DFT results

Within r²SCAN+rVV10, one Ar atom in densified amorphous SiO2 (at one cell's lowest site, centred 2.77 Å from the nearest atom of the undisturbed glass, closest contact Ar to O 2.89 Å, at rest) (remark: the glass is a bond-switching model) is found to have a harmonic wavenumber ν̃ of the highest-frequency guest mode in a rigid glass matrix of 150 cm-1, an ω_harm of the guest (2nd highest mode, fixed host) of 120 cm-1 and an ω_harm of the guest (3rd highest mode, fixed host) of 80 cm-1.